- orthorhombic HfPtGe2 in Pmn2_1, (100) face, 7.7-Å-thick slab: PET-OMAD-S (machine-learned potential) surface energy per unit area 1.45 J m-2
- rock-salt ZrC in Fm-3m, (110) surface, 9.9 Å film: LDA (remark: doubtful: it includes the strain energy of another functional's geometry) surface energy per unit area 3.66 J m-2; vs experiment: ZrC (Fm-3m): mean surface energy 0.9 J/m²
- orthorhombic CaBi2 in Cmcm, (001) face, 11.3-Å-thick slab: LDA (remark: doubtful: it includes the strain energy of another functional's geometry) surface energy per unit area 0.73 J m-2
- tetragonal Co2NiSi6 in I4/mmm, (100) face, 3.8-Å-thick slab: r²SCAN+rVV10 (remark: doubtful: it includes the strain energy of another functional's geometry) surface energy per unit area 1.95 J m-2
- La2Si3N4O3 in P-421m, (100) surface, 7.8 Å film: PBEsol surface energy per unit area 2.23 J m-2
- tetragonal PtNiSi2 in P4mm, (110) face, 4.6-Å-thick slab: PBEsol (remark: doubtful: the cells may differ in a second way, such as a distortion that only some of them made, so their differences needn't come from the stated change) surface energy per unit area 0.98 J m-2
- V in Im-3m, (110) surface, 8.5 Å film: WC (remark: doubtful: it includes the strain energy of another functional's geometry) surface energy per unit area 2.57 J m-2; vs experiment: V (bcc, Im-3m): mean surface energy 2.5 J/m²
- tetragonal NaGaSe2 in I4/mcm, (101) face, 9.9-Å-thick slab: PET-MAD-S 1.6 (machine-learned potential) surface energy per unit area 0.49 J m-2
- MgSiO3 in C2/m, (001) surface, 22.1 Å film: revPBE (remark: doubtful: it includes the strain energy of another functional's geometry) surface energy per unit area 1.54 J m-2
- monoclinic Zn4SSeTe2 in Cm, (010) face, 8.3-Å-thick slab: PBE surface energy per unit area 0.24 J m-2
- rhombohedral ZrTiN2 in R-3m, (10-10) face, 3.6-Å-thick slab: PBE surface energy per unit area 2.49 J m-2
- α-Ti in P63/mmc, (0001) surface, 11.5 Å film: EAM (force field) surface energy per unit area 1.28 J m-2; vs experiment: Ti (P63/mmc): mean surface energy 1.7 J/m²
- trigonal InAlN2 in P3m1, (11-20) face, 5.0-Å-thick slab: PBE+D3 (remark: doubtful: it includes the strain energy of another functional's geometry) surface energy per unit area 1.73 J m-2
- Ti2MoAl in Fm-3m, (110) surface, 6.7 Å film: PBEsol surface energy per unit area 2.28 J m-2
- orthorhombic PtPdAuIn in Pmm2, (110) face, 4.8-Å-thick slab: PET-MAD-S 1.6 (machine-learned potential) surface energy per unit area 1.06 J m-2
- tetragonal CdHg4Se5 in I-4m2, (100) face, 6.6-Å-thick slab: AM05 (remark: doubtful: it includes the strain energy of another functional's geometry) surface energy per unit area 0.24 J m-2
- NiCuAl in I4mm, (100) surface, 7.3 Å film: PBE (remark: doubtful: it includes the strain energy of another functional's geometry) surface energy per unit area 1.82 J m-2
- RuIr6 in C2/m, (100) surface, 12.7 Å film: PBE (remark: doubtful: it includes the strain energy of another functional's geometry) surface energy per unit area 3.12 J m-2
- tetragonal LaIrGe3 in I4mm, (100) face, 4.5-Å-thick slab: PBE surface energy per unit area 0.99 J m-2
- alpha-MoGe2, (010) face, 6.9-Å-thick slab: r2SCAN (remark: doubtful: it includes the strain energy of another functional's geometry) surface energy per unit area 1.88 J m-2
- monoclinic Cu3Al4 in C2/m, (100) face, 4.4-Å-thick slab: PBE surface energy per unit area 1.02 J m-2
- orthorhombic TaNbP2 in Pmm2, (010) face, 14.9-Å-thick slab: PBEsol surface energy per unit area 3.00 J m-2
- rock-salt SrTe in Fm-3m, (110) surface, 7.0 Å film: PET-OMat-S (machine-learned potential) surface energy per unit area 0.60 J m-2
- rutile WO2, (100) face, 10.0-Å-thick slab: PET-OMAD-S (machine-learned potential) surface energy per unit area 1.66 J m-2
- orthorhombic TiTaAl4 in Amm2, (010) face, 5.9-Å-thick slab: PBEsol (remark: doubtful: it includes the strain energy of another functional's geometry) surface energy per unit area 2.07 J m-2
- rhombohedral Ti2CN in R-3m, (11-20) face, 4.5-Å-thick slab: PBEsol surface energy per unit area 3.64 J m-2
- YAl2N3 in Cmc21, (110) surface, 5.0 Å film: MACE-MPA-0 (machine-learned potential) surface energy per unit area 1.33 J m-2
- antifluorite Rb2Se in Fm-3m, (111) surface, 13.8 Å film: PBE surface energy per unit area 0.14 J m-2
- hexagonal ZnAg3 in P6_3/mmc, (0001) face, 9.3-Å-thick slab: PBEsol surface energy per unit area 0.98 J m-2
- layered hexagonal AlN in P6_3/mmc, (10-10) face, 11.4-Å-thick slab: PBEsol surface energy per unit area 1.99 J m-2
- tetragonal Sr2HfTiO6 in I4/m, (100) face, 11.3-Å-thick slab: MACE-MPA-0 (machine-learned potential) surface energy per unit area 1.02 J m-2
- orthorhombic SiO2 in C222_1, (110) face, 12.9-Å-thick slab: LDA surface energy per unit area 1.78 J m-2; vs experiment: SiO2 (phase not stated): mean surface energy 0.287 J/m²